Calculated properties

K8ThMo6O24 [P-1] / r²SCAN + spin-orbit coupling / magnitude of the valence-band spin splitting: 0.00 meV / VB spin-splitting coefficient α: 0.00 eV Å / CB spin splitting: 0.00 meV / SOC-induced spin-splitting parameter α (conduction band): 0.00 eV Å
orthorhombic Bi4Ti3O12 [Aea2] / r²SCAN + spin-orbit coupling / magnitude of the valence-band spin splitting: 0.00 meV / CB spin splitting: 0.00 meV / SOC-induced spin-splitting parameter α (conduction band): 0.10 eV Å
Cs3NaRe6(CN)6Se8 [Pmn21] / r²SCAN + spin-orbit coupling / magnitude of the valence-band spin splitting: 0.00 meV / CB spin splitting: 0.00 meV
Ag2BiGaS4 [Pmn21] / r²SCAN + spin-orbit coupling / magnitude of the valence-band spin splitting: 0.00 meV / VB spin-splitting coefficient α: 0.05 eV Å / CB spin splitting: 58 meV
Cs2NbOCl5 [I4mm] / r²SCAN + spin-orbit coupling / magnitude of the valence-band spin splitting: 0.00 meV / CB spin splitting: 0.00 meV
Na2ZrGeO5 [P21/c] / r²SCAN + spin-orbit coupling / magnitude of the valence-band spin splitting: 0.00 meV / VB spin-splitting coefficient α: 0.00 eV Å / CB spin splitting: 0.00 meV / SOC-induced spin-splitting parameter α (conduction band): 0.00 eV Å
KAg(NO3)2 [C2/c] / r²SCAN + spin-orbit coupling / magnitude of the valence-band spin splitting: 0.00 meV / VB spin-splitting coefficient α: 0.00 eV Å / CB spin splitting: 0.00 meV / SOC-induced spin-splitting parameter α (conduction band): 0.00 eV Å
C14H18CdO12S2 [P-1] / r²SCAN + spin-orbit coupling / magnitude of the valence-band spin splitting: 0.00 meV / VB spin-splitting coefficient α: 0.00 eV Å / CB spin splitting: 0.00 meV / SOC-induced spin-splitting parameter α (conduction band): 0.00 eV Å
LiSrScBr6 [P-31c] / r²SCAN + spin-orbit coupling / magnitude of the valence-band spin splitting: 0.00 meV / VB spin-splitting coefficient α: 0.00 eV Å / CB spin splitting: 0.00 meV / SOC-induced spin-splitting parameter α (conduction band): 0.00 eV Å
Na9LaSi4S12 [C2] / r²SCAN + spin-orbit coupling / magnitude of the valence-band spin splitting: 0.00 meV / CB spin splitting: 34 meV
CsLa2Ag3S5 [Cmcm] / r²SCAN + spin-orbit coupling / magnitude of the valence-band spin splitting: 0.00 meV / VB spin-splitting coefficient α: 0.00 eV Å / CB spin splitting: 0.00 meV / SOC-induced spin-splitting parameter α (conduction band): 0.00 eV Å
Ba2Y2O5 [C2/m] / r²SCAN + spin-orbit coupling / magnitude of the valence-band spin splitting: 0.00 meV / VB spin-splitting coefficient α: 0.00 eV Å / CB spin splitting: 0.00 meV / SOC-induced spin-splitting parameter α (conduction band): 0.00 eV Å
Pb2IF3 [Cmcm] / r²SCAN + spin-orbit coupling / magnitude of the valence-band spin splitting: 0.00 meV / VB spin-splitting coefficient α: 0.00 eV Å / CB spin splitting: 0.00 meV / SOC-induced spin-splitting parameter α (conduction band): 0.00 eV Å
Al2(SeO3)3 [P63/m] / r²SCAN + spin-orbit coupling / magnitude of the valence-band spin splitting: 0.00 meV / VB spin-splitting coefficient α: 0.00 eV Å / CB spin splitting: 0.00 meV / SOC-induced spin-splitting parameter α (conduction band): 0.00 eV Å
BaZrH2Cl8 [P-1] / r²SCAN + spin-orbit coupling / magnitude of the valence-band spin splitting: 0.00 meV / VB spin-splitting coefficient α: 0.00 eV Å / CB spin splitting: 0.00 meV / SOC-induced spin-splitting parameter α (conduction band): 0.00 eV Å
Cd(C4H3N2Cl)2(SCN)2 [P-1] / r²SCAN + spin-orbit coupling / magnitude of the valence-band spin splitting: 0.00 meV / VB spin-splitting coefficient α: 0.00 eV Å / CB spin splitting: 0.00 meV / SOC-induced spin-splitting parameter α (conduction band): 0.00 eV Å